With ωB97X-D3(BJ), we obtain for gaseous Sc(OH)(OiPr)2 (name: hydroxodiisopropoxoscandium) a shortest Sc-O distance (center to ligand) of 1.872 Å, a longest Sc-O distance (center to ligand) of 1.888 Å, a smallest O-Sc-O angle of 118 degrees and a largest O-Sc-O angle of 121 degrees.